First-principles data

We ran B3LYP-D4/C-PCM with 12 explicit outer waters on [Si(C6H5O)(OH)3] in aqueous solution (tetrahedral, singlet, ligand bound by 1 phenolic O; ligand, in any protonation state: phenolate) and found that its mean bond length from Si to the ligand's phenolic O is 1.643 Å, its mean Si–OH bond distance is 1.632 Å, its number of hydrogen bonds donated to outer-sphere water molecules is 3 and its number of solute–outer water hydrogen bonds with the solute as acceptor is 4.